Computed values

formula  system  method  remark  result
wurtzite GaN with 8.33% Li and 16.7% Hf on the cation sublattice  stress-free, Ga₃₆Hf₈Li₄N₄₈ SQS supercell, one configuration, monodomain  r2SCAN meta-GGA  the same calculation in r2SCAN+rVV10 missed its lab check  d33 8.1 pm/V; d31 -3.0 pm/V; d15 -3.3 pm/V; effective piezoelectric coefficient d33,f of a clamped film along c 5.69 pm/V
thermal ALD of MoSi2 on Si-terminated hexagonal MoSi2(10-11) from MoO2Cl2, then SiCl4, then H2  doses: 10 Pa for 2 s then 100 Pa for 10 s then 100 Pa for 10 s, with 5 s purges  a mean-field microkinetic model on r2SCAN+rVV10//rev-vdW-DF2 (worse than guessing on published processes)  this model missed its lab check; some by-products' volatility is assumed; saturation is unsure, as dense layers rebuild the surface; no growth of MoSi2, with solid SiO2 favoured; that may be false, as this functional puts deposition too far uphill  net Mo growth per cycle at 100 °C 0.00 atoms/nm²; net Si growth per cycle at 100 °C 0.00 atoms/nm²; net Mo growth per cycle at 300 °C 0.00 atoms/nm²; net Si growth per cycle at 300 °C 0.00 atoms/nm²; net Mo growth per cycle at 400 °C 0.00 atoms/nm²; net Si growth per cycle at 400 °C 0.00 atoms/nm²